{"compound": "ScMn6Sn4Ge2", "space_group": "Amm2", "method": "DFT-r2SCAN", "electron occupation of the 5p subshell per tin atom": 3.1, "occupied Sn 5p band centre relative to EF [eV]": -3.32, "electron occupation of the 4s subshell per germanium atom": 1.6, "occupied Ge 4s band centre relative to EF [eV]": -8.87, "electron occupation of the 4p subshell per germanium atom": 3.0, "occupied Ge 4p band centre relative to EF [eV]": -3.51}
{"compound": "LuFe6Ga6", "space_group": "#71", "method": "DFT-r2SCAN", "electron occupation of the 5d subshell per lutetium atom": 2.5, "occupied Lu 5d band centre relative to EF [eV]": -2.96, "electron occupation of the 4f subshell per lutetium atom": 14, "occupied Lu 4f band centre relative to EF [eV]": -4.71, "electron occupation of the 3d subshell per iron atom": 6.8, "occupied Fe 3d band centre relative to EF [eV]": -2.49}
{"compound": "C28H16Cu2FeN12", "space_group": "#2", "method": "r2SCAN+rVV10", "electron occupation of the 3d subshell per iron atom": 6.5, "mean energy of the filled iron 3d states measured from the valence band edge [eV]": -1.23, "electron occupation of the 3d subshell per copper atom": 9.6, "mean energy of the filled copper 3d states measured from the valence band edge [eV]": -1.68, "electron occupation of the 2p subshell per carbon atom": 2.5, "mean energy of the filled carbon 2p states measured from the valence band edge [eV]": -5.94}
{"compound": "Ba2Mg2Ag", "space_group": "#15", "method": "DFT-r2SCAN", "electron occupation of the 5p subshell per barium atom": 6.0, "occupied Ba 5p band centre relative to EF [eV]": -14.35, "electron occupation of the 4d subshell per silver atom": 9.9, "occupied Ag 4d band centre relative to EF [eV]": -4.87}
{"compound": "Ti2Fe2Ir2InGa", "space_group": "#115", "method": "DFT-r2SCAN", "electron occupation of the 4p subshell per gallium atom": 2.6, "occupied Ga 4p band centre relative to EF [eV]": -3.84}
{"compound": "Ca4Pd4Sn3", "space_group": "C2/c", "method": "DFT-r2SCAN", "electron occupation of the 4d subshell per palladium atom": 9.5, "occupied Pd 4d band centre relative to EF [eV]": -3.12, "electron occupation of the 5s subshell per tin atom": 1.5, "occupied Sn 5s band centre relative to EF [eV]": -7.62, "electron occupation of the 5p subshell per tin atom": 3.5, "occupied Sn 5p band centre relative to EF [eV]": -2.42}
{"compound": "Ag5Au2", "space_group": "#15", "method": "DFT-r2SCAN", "electron occupation of the 4d subshell per silver atom": 9.9, "occupied Ag 4d band centre relative to EF [eV]": -4.68, "electron occupation of the 5d subshell per gold atom": 9.8, "occupied Au 5d band centre relative to EF [eV]": -4.29}
{"compound": "La3In5O12", "space_group": "#230", "method": "DFT-r2SCAN", "electron occupation of the 5d subshell per lanthanum atom": 1.1, "mean energy of the filled lanthanum 5d states measured from the valence band edge [eV]": -2.05, "electron occupation of the 4f subshell per lanthanum atom": 0.2, "mean energy of the filled lanthanum 4f states measured from the valence band edge [eV]": -1.11, "electron occupation of the 5s subshell per indium atom": 0.6, "mean energy of the filled indium 5s states measured from the valence band edge [eV]": -4.21}
{"compound": "SmCoGa5", "space_group": "#123", "method": "DFT-r2SCAN", "electron occupation of the 5d subshell per samarium atom": 2.7, "occupied Sm 5d band centre relative to EF [eV]": -2.91, "electron occupation of the 3d subshell per cobalt atom": 8.0, "occupied Co 3d band centre relative to EF [eV]": -1.78, "electron occupation of the 4s subshell per gallium atom": 1.1, "occupied Ga 4s band centre relative to EF [eV]": -6.47}
{"compound": "Cs2TiCu2Po4", "space_group": "C222", "method": "r2SCAN+rVV10", "electron occupation of the 6p subshell per polonium atom": 4.7, "mean energy of the filled polonium 6p states measured from the valence band edge [eV]": -2.32}
{"compound": "BaPdGeSi2", "space_group": "#107", "method": "DFT-r2SCAN", "electron occupation of the 5p subshell per barium atom": 5.9, "occupied Ba 5p band centre relative to EF [eV]": -13.32, "electron occupation of the 4d subshell per palladium atom": 9.3, "occupied Pd 4d band centre relative to EF [eV]": -3.89, "electron occupation of the 4s subshell per germanium atom": 1.5, "occupied Ge 4s band centre relative to EF [eV]": -8.39}
{"compound": "PaTcIn", "space_group": "#12", "method": "DFT-r2SCAN", "electron occupation of the 6d subshell per protactinium atom": 3.0, "occupied Pa 6d band centre relative to EF [eV]": -2.64, "electron occupation of the 5f subshell per protactinium atom": 1.7, "occupied Pa 5f band centre relative to EF [eV]": -1.58, "electron occupation of the 4d subshell per technetium atom": 6.1, "occupied Tc 4d band centre relative to EF [eV]": -2.40}